a silicon dangling bond bonded to three N with P substituted for the silicon atom, near the interface of Si3N4 on the polar faces of Al0.25Ga0.75N (5.1 Å deep in a-Si3N4 on N-face Al0.25Ga0.75N (000-1), interface 2) was studied in DFT-HSE06 (remark: one site in one model; one charge is only metastable; this method missed its lab check), where its energy of the -1/-2 transition level relative to the valence-band edge of Al0.25Ga0.75N equals 3.80 eV.